Computed values

Zr<sub>3</sub>Rh<sub>2</sub>AuAl<sub>3</sub> (P-62m), (10-10)-oriented surface, slab thickness = 18.8 Å by MS-B86bl -> DOS near E<sub>F</sub> (about ±0.2 eV) 0.538 states/eV per atom
NbW2Mo (Immm) by HISS -> DOS near E<sub>F</sub> (about ±0.2 eV) 0.313 states/eV per atom, average band velocity magnitude at E<sub>F</sub> 8.807 10⁵ m/s
In2Ga4AlSb7 (Imm2), Sn substituting for Sb (next to 1 Ga and 3 In), 1 in 14 by PET-OMat-S (machine-learned potential) -> substitutional energy 0.55 eV
Cu<sub>2</sub>ZnSnS<sub>4</sub> (P-42c), substitutional indium on the tin site (In<sub>Sn</sub>), 1 out of 4 by HSE06 hybrid DFT -> computed largest spacing between adjacent energy levels near the Fermi level 1.318 eV, computed energy separation between the highest filled and lowest empty states 0.000 eV
ScHfZn<sub>2</sub>, thin film exposing the (110) face, ~9 Å thick, outermost Hf replaced by Ag by HSE06 hybrid DFT -> DOS near E<sub>F</sub> (about ±0.2 eV) 0.477 states/eV per atom
MgCdZn<sub>2</sub>Te<sub>4</sub> (I-42m), substitutional arsenic on the tellurium site (As<sub>Te</sub>), 1 out of 16 by r2SCAN meta-GGA -> a-axis lattice constant 6.221 angstrom, unit-cell parameter c 12.80 angstrom, average distance from the impurity site to the 4 nearest atoms 2.514 angstrom, ΔV/V (per-atom volumes) -1.556 %
RuOsTe<sub>4</sub> (P2/m), (110)-oriented surface, slab thickness = 9.6 Å by DFT (PBEsol) -> E<sub>vac</sub> − E<sub>CBM</sub> 4.41 eV
Ti<sub>5</sub>RhPd<sub>4</sub> (P4/mmm), (110)-oriented surface, slab thickness = 8.0 Å by HSE06 hybrid DFT -> E<sub>vac</sub> − E<sub>F</sub> 4.06 eV
InAs (P4<sub>2</sub>/mnm), (001)-oriented surface, slab thickness = 4.3 Å by mTASK -> ionization potential (IP) 5.54 eV [measured: InAs (F-43m): ionisation energy = 5.31 eV (photothreshold)]
In<sub>5</sub>NP<sub>2</sub>As<sub>2</sub> (Cm), (010)-oriented surface, slab thickness = 8.2 Å by r2SCAN meta-GGA -> computed VBM–CBM gap 1.15 eV
VNi<sub>6</sub>Si (P4/mmm), neutral vanadium on the nickel site (next to 8 Ni, 2 Si and 2 V), 32-atom simulation cell, with respect to the elemental phases by DFT (PBEsol) -> E<sub>f</sub> 0.49 eV
InGeS<sub>3</sub>, neutral germanium on the sulfur site (Ge<sub>S</sub>) (site 3 of 3) in a sheet, 30-atom simulation cell, with respect to the elemental phases by SevenNet-0 (machine-learned potential) -> E<sub>f</sub> 1.16 eV